Simulation summary

r²SCAN with HSE06 band edges predicts that TiNi on Si(111) (remark: this method failed its lab check) has an E_c − E_F at the interface of 0.36 eV and an E_F − E_v at the interface of 0.76 eV.